DFT results

Q: What does r2SCAN+rVV10 give for the band of the O-H stretch of weakly hydrogen-bonded OH bonded to Si (one mode per cell) at the reacting site before the step O-SiMe3* + InMe3 → O-InMe2* + SiMe4 (earlier: SiMe3(NMe2) binds at O-H and loses NMe2 as HNMe2) on hydroxylated (101) face of α-cristobalite SiO2 with 4.9 OH nm⁻² present as single silanols (1.6 nm² per periodic cell) (remark: such values missed their lab check in r2SCAN+rVV10; rough for a hydrogen-bonded group)?
A: The anharmonic wavenumber (Morse estimate) is 3565 cm-1.